Calculated properties

Q: What does DFT (LDA) give for a neutral V_Mo center (next to 4 Se and 2 Te) in MoSe2Te2W in Pmm2 (simulation box of 24 atoms)?
A: The calculated E_LUMO − E_HOMO is 0.000 eV.

Q: What does r2SCANh give for a neutral F vacancy (site 1 of 3) in SrCrF5 in C2/c (28-atom cell)?
A: The calculated E_LUMO − E_HOMO is 1.445 eV, the net μ_spin per cell is 13 Bohr magnetons and the maximum atom-resolved spin moment is 2.789 Bohr magnetons.

Q: What does DFT-r2SCAN give for Ge substituting for As in Ag2CuAsSe4 in I-4 (1 in 5)?
A: The calculated E_LUMO − E_HOMO is 0.000 eV.

Task: estimate the DD-r2SCANH result for a Cl_O center in FOSc in P41212 (x_Cl = 25%) (remark: doubtful: the k-mesh, or the interpolation on it, may be too coarse).
Answer: calculated E_LUMO − E_HOMO 0.774 eV

Task: estimate the DFT-r2SCAN result for Ir substituting for Co in MoCoGa in F-43m (1 in 8).
Answer: calculated E_LUMO − E_HOMO 0.000 eV

Q: What does DFT-PBEsol give for a Ga_Si center (site 1 of 3) in Ge5Si3Sn2 in Cm (1-in-9 replacement)?
A: The calculated E_LUMO − E_HOMO is 0.000 eV.

Q: What does DFT-PBEsol give for a C_O center (4-fold site) in high-pressure clinoenstatite (MgO3Si) in C2/c (x_C = 8.33%)?
A: The calculated E_LUMO − E_HOMO is 1.186 eV.

Q: What does DFT-PBEsol give for Cr2FeKO8 in C2/m (remark: not the ground state)?
A: The calculated E_LUMO − E_HOMO is 0.230 eV.